First-principles data

ωB97X-D3(BJ) run on transition state of the gas-phase ligand exchange Zr(N(CH3)2)4 + BH3 → ZrH(N(CH3)2)3 + BH2N(CH3)2, singlet path, step 2 of 2 finished: r(Zr–N) of the scissile bond = 3.69 Å, Mayer bond order of the reaction's scissile Zr–N bond = 0.00, r(B–H) of the scissile bond = 2.02 Å, Mayer bond order of the reaction's scissile B–H bond = 0.16, d(Zr–H) for the bond formed by the reaction = 1.90 Å, Zr-H Mayer bond order (bond formed by the reaction) = 0.81
B3LYP-D4/C-PCM run on second intermediate in the aqueous cleavage of the Zr-N bond of ZrF3-NH2 (a cluster model of the oxidised surface of a nitride of Zr) by H2O2 (keeping its O-O bond), 3 further explicit waters, etchant at 1 mol/L, a path on which the metal first binds the new group; at this point: with the bond whole and a new group other than water on the metal finished: r(Zr–N_leaving) = 2.383 Å